Computed values

We ran r²SCAN on the Ga<sub>Al</sub>-S<sub>N</sub> complex in aluminum nitride AlN (net charge -1 e) and found that its Bader charge of N (mean over 3 atoms 2.4 Å from the defect's centre) is -2.25 e, its Bader charge of Al (mean over 3 atoms 2.9 Å from the defect's centre) is 2.39 e, its Bader charge of Al (one atom 3.0 Å from the defect's centre) is 2.41 e, its Bader charge of N (one atom 3.1 Å from the defect's centre) is -2.41 e, its Bader charge of Al (mean over 2 atoms 3.2 Å from the defect's centre) is 2.41 e and its Bader charge of Al (mean over 4 atoms 3.4 Å from the defect's centre) is 2.41 e.
When the Si<sub>Hf</sub>-Ti<sub>Hf</sub> complex in HfSiO<sub>4</sub> in I4<sub>1</sub>/amd (charge +1, spin 1/2, about C1 symmetry, nucleus: Si with 4 O at 1.56 to 1.68 Å, 1.68 Å from the atom with the most spin) is calculated with PBEsol on HSE06 geometries, the net spin on the atom (in its Voronoi cell) is -0.010 electrons.
When one cobalt adatom on a 1×1 commensurate tungsten overlayer two atomic layers thick on Mo(110) is calculated with transition-state theory on RPBE with r2SCAN+rVV10's prefactor (remark: not checked against measurements; functionals disagree on its spin; the added element's arrangement is assumed), the rate per path of hopping in the easiest direction (25 °C) is 970 s⁻¹, the rate per path of hopping in the easiest direction (100 °C) is 77000 s⁻¹, the rate per path of hopping in the easiest direction (250 °C) is 1.1e+07 s⁻¹ and the rate per path of hopping in the easiest direction (400 °C) is 1.8e+08 s⁻¹.
We ran r2SCAN+rVV10 on Mo(CO)6 on fluorinated r-SnO2(110) with terminal and bridging F densities of 4.7 and 4.7 nm⁻² (coverage 0.78 per nm², intact) (remark: not checked against measurements; the gap nearly closes, so it's sensitive to the cell and method; depends on the slab's thickness) and found that its adsorption energy (negative if bound) is -0.76 eV.
We ran optB88-vdW//rev-vdW-DF2 on the reaction Ti(CH3CH(CH3)O)4* + H* → Ti(CH3CH(CH3)O)3* + CH3CH(CH3)OH* on Si/Ti-terminated Ti5Si3(0001) (remark: the same calculation in rev-vdW-DF2 missed its lab check; the program warned about an electronic state; the saddle is only one stage's, and another may be higher; a much lower path may exist; DFT didn't follow the whole path) and found that its activation barrier from the separately adsorbed reactants is 2.79 eV.
We ran rev-vdW-DF2//r2SCAN+rVV10 on the removal of one surface atom as SiF4(g) on (100) surface of Si<sub>0.5</sub>Ge<sub>0.5</sub>, reconstructed p(2×2) with buckled dimers and initially bare, after adsorbing 6.5 F per square nanometre (A = 1.23 nm² per surface cell) (remark: not checked against measurements; a rebuilt layer, which a real surface needn't reach; an upper bound; one random arrangement of the alloy) and found that its removal energy (at the easiest site found, with any ligands taken from the surface) is 1.69 eV.
We ran harmonic transition-state theory on RPBE//rev-vdW-DF2 on the reaction Co(EtCp)2* → Co(cyclo[C(CHCH3)CHCHCHCH])(EtCp)* + H* on Si-terminated CoSi2(111) precovered with 4.0 CH3 per nm² (1.49 nm² cell) (remark: any barrier to entering the layer is left out; may be too fast, as any rise to the separated fragments isn't counted) and found that its log10 of the reaction probability per collision from the gas (300 °C, if the layer doesn't block it) is -18.5.
When an O atom (in C9H21O3Ti; bonded to C and Ti; accepting an H bond from O; one of 3 alike) of the adsorbed product of the step O-H* + Ti(OiPr)4 → O-Ti(OiPr)3* + iPrOH on hydroxylated (010) face of beta-Ga<sub>2</sub>O<sub>3</sub> bearing 5.8 terminal and 5.8 bridging OH groups per square nanometer (0.73 nm⁻² coverage) is calculated with PBEsol ΔSCF on r2SCAN+rVV10 geometries (remark: its lab check passed, but had no case like this; the product may have lower forms), the core-level O 1s binding energy (from the vacuum level of the adsorbate-free surface, calibrated to one measured line) is 536.44 eV and the core-level O 1s binding-energy shift (relative to the substrate's own line) is 0.66 eV.
When the transition state for the oxidative addition reaction Pt(PF<sub>3</sub>)<sub>3</sub> + CH<sub>3</sub>CH<sub>2</sub>I → Pt(C<sub>2</sub>H<sub>5</sub>)I(PF<sub>3</sub>)<sub>3</sub> in the gas phase (reaction path with spin multiplicity 1) is calculated with ωB97X-D3(BJ), the C-I distance (breaking bond) is 2.64 Å, the C-I Mayer bond order (breaking bond) is 0.59, the Pt-C distance (forming bond) is 2.74 Å, the Pt-C Mayer bond order (forming bond) is 0.28, the Pt-I distance (forming bond) is 2.71 Å and the Pt-I Mayer bond order (forming bond) is 0.45.
When the S<sub>O</sub>-F<sub>i</sub> complex in monoclinic HfO<sub>2</sub> (charge 0, spin 1/2, on the O site with 3 Hf at a mean 2.08 Å, about C1 symmetry, nucleus: Hf with 6 O at 2.12 to 2.31 Å, 1 F at 2.24 Å and 1 S at 2.45 Å, 2.45 Å from the atom with the most spin) is calculated with PBEsol on HSE06 geometries (remark: this charge is never the stable one), the net spin on the atom (in its Voronoi cell) is 0.018 electrons.
We ran r²SCAN on a Si dangling bond back-bonded to three Si atoms near the HfO<sub>2</sub>/Si(001) interface (0.7 Å into the Si from interface 2, the lower (001) face of Si against HfO2, total charge 0, reaction: Si-H + NH3 → Si-NH2 + H2) (remark: one path at one site in one model; an end point may not be fully relaxed; not checked against measurements) and found that its energy of the initial state relative to the neutral passivated site alone and NH3 in the gas is -0.58 eV.
We ran r2SCAN ΔSCF on r2SCAN+rVV10 geometries on a surface Zn atom (bonded to 4 O, and to O of the adsorbate; 1.1 Å below the adsorbate-free surface's top heavy atom; one of 2 alike) beside the adsorbed product of the step OH* + EtOH → OEt* + H2O on (0001)-oriented wurtzite-phase ZnO, surface-hydroxylated to 5.6 bridging OH groups/nm² (0.92 nm⁻² coverage) (remark: the slab has an unscreened polarization field; the product may have lower forms) and found that its final-state (screening) part of the Zn 2p3/2 shift (relative to the substrate's own line) is 0.29 eV.
When a Si dangling bond back-bonded to three Si atoms near the HfSiO<sub>4</sub>/Si(001) interface (0.5 Å into the Si from interface 2, the lower (001) face of Si against HfSiO4, total charge 0, reaction: Si-H + H2O → Si-OH + H2) is calculated with RPBE + transition-state theory with a kT/h prefactor (remark: one path at one site in one model; not checked against measurements), the log10 of the zero-point-corrected forward rate per second (at 125 °C) is 0.4, the log10 of the zero-point-corrected forward rate per second (at 400 °C) is 5.8, the log10 of the zero-point-corrected reverse rate per second (at 125 °C) is -8.1 and the log10 of the zero-point-corrected reverse rate per second (at 400 °C) is 0.7.
We ran r²SCAN on an O atom (bonded to 2 In and 1 Ga; to 2 In and 2 Ga without the defect; 2.67 Å from the defect) at an O vacancy (charge +2; the missing O was bonded to 2 In, 1 Ga and 1 Zn; nearest metals Ga at 2.0 Å, In at 2.1 Å, Zn at 2.2 Å, In at 2.2 Å and In at 3.4 Å) in amorphous multicomponent oxide with In, Ga and Zn cations in a mole ratio of 3:2:1 (remark: such values missed their lab check; a learned potential made the glass) and found that its quadrupole coupling C_Q of ¹⁷O is 3.46 MHz and its field-gradient asymmetry η is 0.56.
We ran HSE06-D3(BJ)//r2SCAN+rVV10 with a ωB97M-V cluster correction on the reaction O-H* + SiH3Me → O-SiH2Me* + H2 (first ligand exchange) on hydroxylated α-cristobalite SiO<sub>2</sub>(101) (single silanols, 4.9 OH/nm²) (lateral cell size 1.63 nm²) (remark: r2SCAN+rVV10 missed its lab check on barriers) and found that its activation barrier (from the adsorbed state) is 1.75 eV, its transition-state energy (relative to the separated reactants) is 1.39 eV, its reverse barrier (from the adsorbed products) is 2.44 eV and its overall barrier (largest rise from any state to a later one, desorption included) is 1.75 eV.
We ran ωB97M-V//ωB97X-D3(BJ) on gaseous Ti(NCO)(NMe2)3 (name: tris(dimethylamido)(isocyanato)titanium) and found that its N 2p share of the orbital emptied by vertical ionization is 66 %, its H 1s share of the orbital emptied by vertical ionization is 16 %, its Ti 3d share of the orbital emptied by vertical ionization is 12 % and its root-mean-square radius of the orbital emptied by vertical ionization is 1.6 Å.
When the reaction Nb-O + H2S → Nb-SH + H-O of one molecule with one Nb-O bond in vitreous Nb<sub>2</sub>O<sub>5</sub> (one site chosen for a low-lying TS, d(Nb–O) = 2.01 Å, ∠Nb–O–Nb = 151°, 5 O on the attacked Nb, 2 Nb on the leaving O) is calculated with r2SCAN on r2SCAN+rVV10 geometries (remark: not checked against measurements; a learned potential made the glass; other bonds change too; the search is unsure in glasses with a metal), the energy of the molecule beside the bond before it reacts (relative to the free gas and the empty glass) is 0.11 eV.
When N adatom on the bare β-Si<sub>3</sub>N<sub>4</sub>(10-10) surface (adsorbate density 0.76 nm^-2) is calculated with r2SCAN+rVV10 (remark: a bond of the surface opens), the deformation energy of the surface is 2.10 eV, the interaction energy of the deformed adsorbate and surface is -6.30 eV, the nonlocal dispersion term of the adsorption energy is -0.04 eV, the zero-point energy change on adsorption is 0.10 eV and the highest harmonic wavenumber of the adsorbate is 790 cm-1.
When the Au<sub>Hf</sub> defect in hafnium zirconium oxide HfZrO<sub>4</sub> in Pc (polar orthorhombic phase, Hf and Zr in alternate (001) planes, charge -2, spin 1/2, about C1 symmetry, nucleus: Hf with 7 O at 2.05 to 2.26 Å, 3.68 Å from the atom with the most spin) is calculated with HSE (remark: hardly checked against measurements for such a metal; the isotropic part lacks core polarization), the principal ¹⁷⁷Hf hyperfine value (smallest in size) is 0.92 MHz, the principal ¹⁷⁷Hf hyperfine value (middle in size) is 1.30 MHz and the principal ¹⁷⁷Hf hyperfine value (largest in size) is 2.69 MHz.
We ran RPBE//r2SCAN+rVV10 on the reaction 1/2 N2(g) → N(surface) on N-adsorbed Nb(110) (θ = 1.1 N/nm², initially adsorbate-free surface) (A = 0.92 nm² per surface cell) (remark: r2SCAN+rVV10 missed its lab check) and found that its mean reaction energy (from zero up to this coverage) is -2.33 eV.
When the niobium nitride NbN in Fm-3m (under uniaxial strain perpendicular to (111), in-plane lattice parameters fixed) is calculated with RPBE (remark: not checked against measurements; in r2SCAN the structure is unstable, or nearly so, even before it's strained; another distortion may set in much earlier; earlier instabilities weren't tested), the ideal strength in uniaxial strain (first peak of the true stress) is 75.2 GPa and the engineering tensile strain at the peak stress is 51 %.
We ran DD-PBE0 on HSE06 geometries on the La<sub>Zr</sub>-V<sub>O</sub> complex in monoclinic ZrO<sub>2</sub> (charge -2, spin 1/2, on the O site with 3 Zr at a mean 2.09 Å, about C1 symmetry, nucleus: Zr with 7 O at 2.11 to 2.26 Å, 3.27 Å from the atom with the most spin) (remark: not checked against measurements) and found that its quadrupole coupling eQVzz/h of ⁹¹Zr is -16.5 MHz.
We ran r2SCAN-D4//ωB97X-D3(BJ) on the gas-phase dissociative ionization e⁻ + Pt(MeCp)Me2(NH2) → Pt(MeCp)Me(NH2) + CH3⁺ + 2 e⁻ (remark: not checked against measurements) and found that its thermochemical threshold energy at 0 K is 11.89 eV.
We ran PBE0-D3(BJ) on r2SCAN+rVV10 geometries on one He atom in amorphous CaMgSi2O6 (at one cell's lowest site, centred 2.59 Å from the nearest atom of the undisturbed glass, closest contact He to Ca 2.60 Å) (remark: not checked against measurements; a learned potential made the glass) and found that its solution energy (from the free gas, negative if bound) is 0.05 eV.